First-principles data

When Ca2ZnIn3 (Cm) is calculated with r²SCAN, the volume is 25.4 Å³ per atom.

We ran r²SCAN on hexagonal TaRhP (P-62m, #189) and found that its mean interband ε2 from 800 to 2500 nm is 39.

We ran HSE06 on tetragonal In3GaSb4 (I-42m, #121) and found that its calculated band gap is 0.43 eV.

When orthorhombic LuCoGe2 (Cmcm, #63) is calculated with r²SCAN, the reflectance (450 nm) is 41 %, the reflectance (550 nm) is 38 %, the reflectance (633 nm) is 42 % and the reflectance (650 nm) is 43 %.

When orthorhombic Sr3Al4 (Immm, #71) is calculated with r²SCAN, the elastic constant (C11) is 86.4 GPa, the elastic constant (C12) is 17.8 GPa, the elastic constant (C13) is 17.0 GPa, the elastic constant (C22) is 47.0 GPa, the elastic constant (C23) is 24.7 GPa and the elastic constant (C33) is 60.4 GPa.

When orthorhombic ErNiGe2 (Cmcm, #63) is calculated with r²SCAN, the formation energy is -0.72 eV per atom.

When orthorhombic CsBaTiF6 (Imma, #74) is calculated with r²SCAN+U, the electron density of states mass is 9.7 m_e, the effective density of conduction states at 300 K is 7.5e+20 per cm³, the distance to the next conduction band of its spin is 0.12 eV, the distance to the conduction bottom of the other spin is 0.63 eV, the hole mass is 32 m_e and the hole density of states mass is 12 m_e.

We ran r²SCAN+U on triclinic Sr3LaBiCu2HgO10 (P1, #1) and found that its mean Bader charge (Sr) is 1.61 e, its mean Bader charge (La) is 2.14 e, its mean Bader charge (Bi) is 2.26 e, its mean Bader charge (Cu) is 1.18 e, its mean Bader charge (Hg) is 0.81 e and its mean Bader charge (O) is -1.24 e.

When tetragonal BaIn2As (P4mm, #99) is calculated with r²SCAN+rVV10, the colour CIELAB (L*) is 74, the colour CIELAB (a*) is 2, the colour CIELAB (b*) is -8 and the colour CIELAB (C*) is 8.

We ran r²SCAN on monoclinic Pd3ZnB (Cc, #9) and found that its states at the Fermi level is 0.19 per eV per atom.

When trigonal CsRb3Zn2H8 (P-3m1, #164) is calculated with r²SCAN, the nearest neighbours (Zn–H) is 1.63 Å, the nearest neighbours (Rb–H) is 2.66 Å and the nearest neighbours (Cs–H) is 2.98 Å.

We ran r²SCAN on tetragonal TiCuSn4 (P4/mcc, #124) and found that its mean Bader basin volume (Ti) is 12.5 Å³, its mean Bader basin volume (Cu) is 15.0 Å³ and its mean Bader basin volume (Sn) is 25.0 Å³.

When KZn13 (Fm-3c) is calculated with r²SCAN, the bulk modulus is 77 GPa.

We ran r²SCAN on hexagonal Ti4C3S (P63/mmc, #194) and found that its wavelength (dip in reflectance) is 500 nm and its reflectance (dip in reflectance) is 41 %.

When tetragonal ThTcAsN (P4/nmm, #129) is calculated with r²SCAN, the nearest neighbours (Th–N) is 2.34 Å and the nearest neighbours (Tc–As) is 2.51 Å.

When ScTi2Pt9 (P4/mmm) is calculated with r²SCAN, the shear modulus is 112 GPa, the Young's modulus is 292 GPa, the Poisson ratio is 0.30, the density is 17.2 g/cm³, the hydrostatic bulk modulus is 244 GPa and the universal anisotropy index is 0.37.

When tetragonal Ti2RuIr (P4/mmm, #123) is calculated with r²SCAN, the colour CIELAB (L*) is 78, the colour CIELAB (a*) is 1, the colour CIELAB (b*) is -4 and the colour CIELAB (C*) is 4.

We ran r²SCAN on tetragonal MgMoRh6 (P4/mmm, #123) and found that its states at the Fermi level is 0.81 per eV per atom.

We ran r²SCAN+rVV10 on monoclinic Sn2OF2 (P21/m, #11) and found that its distance to the next valence band is 1.38 eV.

When rhombohedral Ba2AuGa (R3m, #160) is calculated with r²SCAN+rVV10, the reflectance (450 nm) is 48 %, the reflectance (550 nm) is 56 %, the reflectance (633 nm) is 60 % and the reflectance (650 nm) is 60 %.

We ran r²SCAN on tetragonal BaMgRu2Ge2 (P4mm, #99) and found that its volume is 22.0 Å³ per atom.

We ran r²SCAN on cubic Ho4Rh7Ge6 (Im-3m, #229) and found that its shear modulus is 86.4 GPa, its Young's modulus is 217 GPa, its Poisson ratio is 0.26, its density is 10.5 g/cm³, its hydrostatic bulk modulus is 150 GPa and its universal anisotropy index is 0.08.

We ran r²SCAN on monoclinic PuSeF (P21/m, #11) and found that its mean Bader charge (Pu) is 1.99 e, its mean Bader charge (Se) is -1.19 e and its mean Bader charge (F) is -0.80 e.

We ran r²SCAN on tetragonal Mn3Fe4 (I4/mmm, #139) and found that its volume is 12.6 Å³ per atom.